First-principles data

Crystal & Space group & System & Theory & WF [eV] & experiment \\
\hline
Ba$_5$Si$_3$(100) surface & P4/ncc & top layer Ba, then Ba and Si & r²SCAN & 2.10 & - \\
tellurium (Te) & C2/m & (100) slab, top layer Te, then Te & r²SCAN+rVV10 & 4.59 & Te (P3121): work function 4.7 eV (polycrystal, preferred literature value) \\